Simulation summary

At the AM05+U level, epsilon-TiO (ε_biax = -0.8% in the (10-10) plane) shows a density of states within about 0.2 eV of the Fermi energy of 0.112 states/eV per atom, a strain energy of 2.081 meV/atom and an avg. in-plane stress (+ = tension) of -3.570 GPa.
At the PBEsol level, Pb2Cu2Zr in I4/mmm, No. 139 (in the unit cell of ZrCu2Ge2) shows a density of states within about 0.2 eV of the Fermi energy of 0.349 states/eV per atom.